Computed values

As measured, Pb (Fm-3m) has a bulk modulus of 46 GPa (fcc, 298 K). Calculations on fcc metallic lead with r2SCAN yield a bulk modulus of 44 GPa.
Calculations on metamunirite (sodium trioxovanadate(V)) with r2SCAN yield a bulk modulus of 36 GPa.